Relaxed structures from a DFT study of cyclo[CH(O)CH2CH2CHCHCH2CH2CH] adsorbed on Ir(100)

They can include metastable forms and reference structures, such as a clean host or a free molecule. Learned potentials proposed many of the starting structures, and made any amorphous part.

A slab (C8H12Ir80O), relaxed in rev-vdW-DF2 with the first 48 atoms held:
101
Lattice="10.9144 0 0 0 10.9144 0 0 0 25" pbc="T T F"
Ir 0 0 6
Ir 2.729 0 6
Ir 5.457 0 6
Ir 8.186 0 6
Ir 0 2.729 6
Ir 2.729 2.729 6
Ir 5.457 2.729 6
Ir 8.186 2.729 6
Ir 0 5.457 6
Ir 2.729 5.457 6
Ir 5.457 5.457 6
Ir 8.186 5.457 6
Ir 0 8.186 6
Ir 2.729 8.186 6
Ir 5.457 8.186 6
Ir 8.186 8.186 6
Ir 1.364 1.364 7.929
Ir 4.093 1.364 7.929
Ir 6.822 1.364 7.929
Ir 9.55 1.364 7.929
Ir 1.364 4.093 7.929
Ir 4.093 4.093 7.929
Ir 6.822 4.093 7.929
Ir 9.55 4.093 7.929
Ir 1.364 6.822 7.929
Ir 4.093 6.822 7.929
Ir 6.822 6.822 7.929
Ir 9.55 6.822 7.929
Ir 1.364 9.55 7.929
Ir 4.093 9.55 7.929
Ir 6.822 9.55 7.929
Ir 9.55 9.55 7.929
Ir 0 0 9.859
Ir 2.729 0 9.859
Ir 5.457 0 9.859
Ir 8.186 0 9.859
Ir 0 2.729 9.859
Ir 2.729 2.729 9.859
Ir 5.457 2.729 9.859
Ir 8.186 2.729 9.859
Ir 0 5.457 9.859
Ir 2.729 5.457 9.859
Ir 5.457 5.457 9.859
Ir 8.186 5.457 9.859
Ir 0 8.186 9.859
Ir 2.729 8.186 9.859
Ir 5.457 8.186 9.859
Ir 8.186 8.186 9.859
Ir 1.367 1.365 11.8
Ir 4.105 1.357 11.824
Ir 6.824 1.37 11.819
Ir 9.533 1.35 11.833
Ir 1.373 4.084 11.798
Ir 4.096 4.095 11.799
Ir 6.841 4.115 11.826
Ir 9.563 4.089 11.803
Ir 1.365 6.822 11.811
Ir 4.095 6.837 11.822
Ir 6.81 6.82 11.821
Ir 9.551 6.819 11.832
Ir 1.351 9.54 11.818
Ir 6.843 9.535 11.835
Ir 4.116 9.557 11.836
Ir 9.54 9.556 11.835
Ir 0.023 0.019 13.634
Ir 2.71 0.003 13.633
Ir 0.005 2.726 13.634
Ir 2.729 2.732 13.633
Ir 5.453 2.749 13.626
Ir 8.189 2.736 13.634
Ir 0.043 5.424 13.616
Ir 5.432 5.445 13.633
Ir 2.735 5.455 13.63
Ir 2.73 8.186 13.636
Ir 5.374 0.027 13.699
Ir 8.235 0.001 13.707
Ir 8.177 5.4 13.687
Ir 0.064 8.184 13.689
Ir 5.479 8.199 13.696
Ir 8.154 8.194 13.75
O 6.756 10.829 15.238
H 9.085 5.971 15.411
C 8.406 6.89 15.536
H 10.385 7.791 15.462
C 9.252 8.09 15.522
C 5.75 8.566 15.783
H 4.686 8.812 15.956
H 9.633 10.098 16.049
H 5.284 6.533 16.19
C 6.535 9.829 16.256
C 9.154 9.223 16.527
C 7.395 6.649 16.647
C 5.992 7.285 16.582
H 7.257 5.56 16.723
H 5.825 10.339 16.94
C 7.795 9.651 17.113
H 9.804 8.971 17.388
H 7.895 6.951 17.585
H 5.664 7.463 17.628
H 7.978 10.633 17.582
H 7.508 8.985 17.94

A slab (C8H12Ir80O), relaxed in rev-vdW-DF2 with the first 48 atoms held:
101
Lattice="10.9144 0 0 0 10.9144 0 0 0 25" pbc="T T F"
Ir 0 0 6
Ir 2.729 0 6
Ir 5.457 0 6
Ir 8.186 0 6
Ir 0 2.729 6
Ir 2.729 2.729 6
Ir 5.457 2.729 6
Ir 8.186 2.729 6
Ir 0 5.457 6
Ir 2.729 5.457 6
Ir 5.457 5.457 6
Ir 8.186 5.457 6
Ir 0 8.186 6
Ir 2.729 8.186 6
Ir 5.457 8.186 6
Ir 8.186 8.186 6
Ir 1.364 1.364 7.929
Ir 4.093 1.364 7.929
Ir 6.822 1.364 7.929
Ir 9.55 1.364 7.929
Ir 1.364 4.093 7.929
Ir 4.093 4.093 7.929
Ir 6.822 4.093 7.929
Ir 9.55 4.093 7.929
Ir 1.364 6.822 7.929
Ir 4.093 6.822 7.929
Ir 6.822 6.822 7.929
Ir 9.55 6.822 7.929
Ir 1.364 9.55 7.929
Ir 4.093 9.55 7.929
Ir 6.822 9.55 7.929
Ir 9.55 9.55 7.929
Ir 0 0 9.859
Ir 2.729 0 9.859
Ir 5.457 0 9.859
Ir 8.186 0 9.859
Ir 0 2.729 9.859
Ir 2.729 2.729 9.859
Ir 5.457 2.729 9.859
Ir 8.186 2.729 9.859
Ir 0 5.457 9.859
Ir 2.729 5.457 9.859
Ir 5.457 5.457 9.859
Ir 8.186 5.457 9.859
Ir 0 8.186 9.859
Ir 2.729 8.186 9.859
Ir 5.457 8.186 9.859
Ir 8.186 8.186 9.859
Ir 1.365 1.36 11.795
Ir 4.089 1.359 11.796
Ir 6.823 1.369 11.815
Ir 9.536 1.376 11.824
Ir 1.367 4.085 11.793
Ir 4.105 4.107 11.817
Ir 6.824 4.109 11.84
Ir 9.541 4.099 11.831
Ir 1.356 6.813 11.8
Ir 4.093 6.818 11.813
Ir 6.835 6.799 11.846
Ir 9.537 6.816 11.841
Ir 4.098 9.537 11.814
Ir 6.815 9.531 11.831
Ir 1.363 9.553 11.793
Ir 9.545 9.555 11.813
Ir 0.015 0 13.628
Ir 2.722 -0.001 13.626
Ir 5.437 0.02 13.631
Ir 0.029 2.705 13.615
Ir 2.727 2.726 13.626
Ir 5.432 2.708 13.62
Ir 0.058 5.465 13.628
Ir 2.72 5.451 13.62
Ir 0.029 8.202 13.626
Ir 2.708 8.187 13.619
Ir 8.186 0.008 13.657
Ir 8.185 2.688 13.681
Ir 5.448 5.385 13.698
Ir 8.17 8.179 13.728
Ir 5.419 8.264 13.693
Ir 8.287 5.475 14.048
H 8.205 9.609 14.846
O 5.5 6.837 15.211
C 7.955 7.025 15.42
H 8.158 3.014 15.557
H 10.2 4.08 15.676
C 8.058 4.167 15.718
C 9.364 4.775 15.858
H 9.9 7.787 15.964
H 5.983 3.953 16.098
C 6.608 6.931 16.116
C 9.085 7.209 16.439
C 6.86 4.362 16.632
H 6.447 7.877 16.674
C 9.666 5.855 16.876
H 10.757 5.939 16.988
C 6.539 5.781 17.133
H 8.736 7.811 17.298
H 7 3.715 17.52
H 5.516 5.772 17.544
H 9.269 5.538 17.856
H 7.201 6.051 17.969

A slab (C8H12Ir80O), relaxed in rev-vdW-DF2 with the first 48 atoms held:
101
Lattice="10.9144 0 0 0 10.9144 0 0 0 25" pbc="T T F"
Ir 0 0 6
Ir 2.729 0 6
Ir 5.457 0 6
Ir 8.186 0 6
Ir 0 2.729 6
Ir 2.729 2.729 6
Ir 5.457 2.729 6
Ir 8.186 2.729 6
Ir 0 5.457 6
Ir 2.729 5.457 6
Ir 5.457 5.457 6
Ir 8.186 5.457 6
Ir 0 8.186 6
Ir 2.729 8.186 6
Ir 5.457 8.186 6
Ir 8.186 8.186 6
Ir 1.364 1.364 7.929
Ir 4.093 1.364 7.929
Ir 6.822 1.364 7.929
Ir 9.55 1.364 7.929
Ir 1.364 4.093 7.929
Ir 4.093 4.093 7.929
Ir 6.822 4.093 7.929
Ir 9.55 4.093 7.929
Ir 1.364 6.822 7.929
Ir 4.093 6.822 7.929
Ir 6.822 6.822 7.929
Ir 9.55 6.822 7.929
Ir 1.364 9.55 7.929
Ir 4.093 9.55 7.929
Ir 6.822 9.55 7.929
Ir 9.55 9.55 7.929
Ir 0 0 9.859
Ir 2.729 0 9.859
Ir 5.457 0 9.859
Ir 8.186 0 9.859
Ir 0 2.729 9.859
Ir 2.729 2.729 9.859
Ir 5.457 2.729 9.859
Ir 8.186 2.729 9.859
Ir 0 5.457 9.859
Ir 2.729 5.457 9.859
Ir 5.457 5.457 9.859
Ir 8.186 5.457 9.859
Ir 0 8.186 9.859
Ir 2.729 8.186 9.859
Ir 5.457 8.186 9.859
Ir 8.186 8.186 9.859
Ir 1.348 1.376 11.816
Ir 4.102 1.371 11.812
Ir 6.828 1.37 11.836
Ir 9.532 1.377 11.834
Ir 1.365 4.1 11.81
Ir 4.118 4.095 11.829
Ir 6.832 4.085 11.833
Ir 9.542 4.088 11.841
Ir 1.353 6.813 11.815
Ir 4.104 6.813 11.816
Ir 6.831 6.812 11.827
Ir 9.536 6.815 11.821
Ir 4.084 9.55 11.795
Ir 9.555 9.549 11.798
Ir 1.369 9.552 11.799
Ir 6.823 9.551 11.799
Ir 2.727 2.725 13.628
Ir 2.728 5.468 13.629
Ir 0.003 8.209 13.624
Ir 2.73 8.197 13.633
Ir 5.457 8.216 13.623
Ir 8.184 8.201 13.629
Ir 0.005 10.886 13.63
Ir 2.729 10.907 13.633
Ir 5.451 10.891 13.62
Ir 8.188 10.888 13.633
Ir 0.079 2.664 13.69
Ir 5.356 2.711 13.68
Ir 0.063 5.53 13.697
Ir 5.417 5.494 13.693
Ir 8.314 2.709 13.813
Ir 8.18 5.444 13.807
O 6.709 2.734 15.2
H 10.65 3.065 15.445
C 9.555 4.973 15.383
H 10.777 5.26 15.411
C 9.511 3.453 15.458
H 5.838 5.653 15.504
C 6.937 5.2 15.569
C 6.718 3.782 16.176
H 7.456 7.191 16.206
H 9.687 6.8 16.508
H 9.025 1.72 16.608
H 5.702 3.788 16.614
C 9.135 5.851 16.586
C 7.615 6.158 16.557
C 9.047 2.809 16.766
C 7.677 3.302 17.271
H 9.445 5.378 17.533
H 9.803 2.994 17.552
H 7.168 6.087 17.566
H 7.176 2.462 17.776
H 7.788 4.091 18.026

A slab (C8H12Ir80O), relaxed in rev-vdW-DF2 with the first 48 atoms held:
101
Lattice="10.9144 0 0 0 10.9144 0 0 0 25" pbc="T T F"
Ir 0 0 6
Ir 2.729 0 6
Ir 5.457 0 6
Ir 8.186 0 6
Ir 0 2.729 6
Ir 2.729 2.729 6
Ir 5.457 2.729 6
Ir 8.186 2.729 6
Ir 0 5.457 6
Ir 2.729 5.457 6
Ir 5.457 5.457 6
Ir 8.186 5.457 6
Ir 0 8.186 6
Ir 2.729 8.186 6
Ir 5.457 8.186 6
Ir 8.186 8.186 6
Ir 1.364 1.364 7.929
Ir 4.093 1.364 7.929
Ir 6.822 1.364 7.929
Ir 9.55 1.364 7.929
Ir 1.364 4.093 7.929
Ir 4.093 4.093 7.929
Ir 6.822 4.093 7.929
Ir 9.55 4.093 7.929
Ir 1.364 6.822 7.929
Ir 4.093 6.822 7.929
Ir 6.822 6.822 7.929
Ir 9.55 6.822 7.929
Ir 1.364 9.55 7.929
Ir 4.093 9.55 7.929
Ir 6.822 9.55 7.929
Ir 9.55 9.55 7.929
Ir 0 0 9.859
Ir 2.729 0 9.859
Ir 5.457 0 9.859
Ir 8.186 0 9.859
Ir 0 2.729 9.859
Ir 2.729 2.729 9.859
Ir 5.457 2.729 9.859
Ir 8.186 2.729 9.859
Ir 0 5.457 9.859
Ir 2.729 5.457 9.859
Ir 5.457 5.457 9.859
Ir 8.186 5.457 9.859
Ir 0 8.186 9.859
Ir 2.729 8.186 9.859
Ir 5.457 8.186 9.859
Ir 8.186 8.186 9.859
Ir 1.38 1.352 11.841
Ir 4.09 1.374 11.819
Ir 6.824 1.357 11.835
Ir 9.549 1.358 11.835
Ir 1.355 4.082 11.803
Ir 4.086 4.097 11.809
Ir 6.828 4.094 11.804
Ir 9.552 4.09 11.815
Ir 1.355 6.815 11.802
Ir 4.099 6.819 11.817
Ir 6.828 6.832 11.841
Ir 9.538 6.826 11.837
Ir 4.082 9.548 11.813
Ir 9.544 9.547 11.831
Ir 1.371 9.557 11.817
Ir 6.803 9.559 11.827
Ir 2.729 2.745 13.637
Ir 8.188 2.743 13.645
Ir 10.913 2.728 13.643
Ir 5.46 2.753 13.626
Ir 2.724 5.449 13.628
Ir 5.452 5.448 13.635
Ir 8.184 5.439 13.643
Ir 0.001 5.453 13.636
Ir 0.006 8.177 13.634
Ir 2.695 8.15 13.62
Ir 0.004 10.909 13.645
Ir 5.501 0.021 13.655
Ir 5.428 8.207 13.673
Ir 8.163 8.193 13.71
Ir 2.675 10.895 13.73
Ir 8.169 10.89 13.699
O 4.215 10.825 15.244
H 3.917 7.902 15.721
C 4.898 8.438 15.709
C 8.113 8.771 15.791
C 7.999 10.264 15.784
H 9.18 8.521 15.953
H 8.998 10.689 16
H 6.76 1.085 16.099
H 5.736 6.546 16.164
C 4.585 9.851 16.251
C 6.974 0.138 16.62
C 5.811 7.57 16.577
H 7.839 6.933 16.81
C 7.314 7.901 16.759
H 3.679 9.753 16.881
C 5.651 10.479 17.159
H 7.525 0.455 17.529
H 5.36 7.502 17.589
H 5.156 0.411 17.663
H 7.459 8.362 17.755
H 5.848 9.742 17.953

A slab (C8H12Ir80O), relaxed in rev-vdW-DF2 with the first 48 atoms held:
101
Lattice="10.9144 0 0 0 10.9144 0 0 0 25" pbc="T T F"
Ir 0 0 6
Ir 2.729 0 6
Ir 5.457 0 6
Ir 8.186 0 6
Ir 0 2.729 6
Ir 2.729 2.729 6
Ir 5.457 2.729 6
Ir 8.186 2.729 6
Ir 0 5.457 6
Ir 2.729 5.457 6
Ir 5.457 5.457 6
Ir 8.186 5.457 6
Ir 0 8.186 6
Ir 2.729 8.186 6
Ir 5.457 8.186 6
Ir 8.186 8.186 6
Ir 1.364 1.364 7.929
Ir 4.093 1.364 7.929
Ir 6.822 1.364 7.929
Ir 9.55 1.364 7.929
Ir 1.364 4.093 7.929
Ir 4.093 4.093 7.929
Ir 6.822 4.093 7.929
Ir 9.55 4.093 7.929
Ir 1.364 6.822 7.929
Ir 4.093 6.822 7.929
Ir 6.822 6.822 7.929
Ir 9.55 6.822 7.929
Ir 1.364 9.55 7.929
Ir 4.093 9.55 7.929
Ir 6.822 9.55 7.929
Ir 9.55 9.55 7.929
Ir 0 0 9.859
Ir 2.729 0 9.859
Ir 5.457 0 9.859
Ir 8.186 0 9.859
Ir 0 2.729 9.859
Ir 2.729 2.729 9.859
Ir 5.457 2.729 9.859
Ir 8.186 2.729 9.859
Ir 0 5.457 9.859
Ir 2.729 5.457 9.859
Ir 5.457 5.457 9.859
Ir 8.186 5.457 9.859
Ir 0 8.186 9.859
Ir 2.729 8.186 9.859
Ir 5.457 8.186 9.859
Ir 8.186 8.186 9.859
Ir 1.372 1.383 11.828
Ir 4.09 1.371 11.841
Ir 6.815 1.364 11.83
Ir 9.549 1.363 11.8
Ir 6.809 4.075 11.827
Ir 9.549 4.093 11.796
Ir 1.367 6.82 11.824
Ir 4.077 6.802 11.839
Ir 6.814 6.817 11.805
Ir 9.549 6.831 11.798
Ir 9.549 9.546 11.797
Ir 1.364 9.554 11.801
Ir 4.11 9.564 11.814
Ir 6.83 9.554 11.805
Ir 1.39 4.11 11.851
Ir 4.098 4.075 11.869
Ir 10.906 -0.001 13.628
Ir 8.217 2.728 13.626
Ir 10.898 2.73 13.624
Ir 5.507 5.48 13.643
Ir 8.195 5.463 13.626
Ir 10.868 5.467 13.626
Ir 2.726 8.215 13.628
Ir 5.46 8.182 13.629
Ir 8.188 8.182 13.634
Ir 10.909 8.194 13.63
Ir 2.693 10.893 13.63
Ir 8.217 10.906 13.625
Ir 2.713 2.735 13.734
Ir 2.701 5.49 13.717
Ir 5.481 10.841 13.679
Ir 5.459 2.736 13.807
H 6.019 0.442 15.536
C 5.283 1.325 15.586
H 5.021 5.114 15.589
H 3.515 0.11 15.684
O 2.584 5.474 15.669
C 2.604 3.047 15.845
H 7.126 2.363 15.874
C 6.035 2.531 15.868
H 1.508 3.189 15.913
C 4.029 0.883 16.316
C 3.15 4.384 16.377
C 4.653 4.653 16.553
C 2.966 1.879 16.768
H 2.057 1.284 16.948
C 5.645 3.557 16.925
H 4.369 0.293 17.191
H 6.577 4.074 17.206
H 4.743 5.481 17.276
H 2.716 4.464 17.402
H 3.248 2.297 17.752
H 5.313 3.022 17.834
